Simulation summary

Task: estimate the DD-RSH-CAM result for a boron interstitial defect (B_i) in Si (silicon).
Answer: distance from the B atom to its nearest neighbour, Si (charge -1) 1.94 Å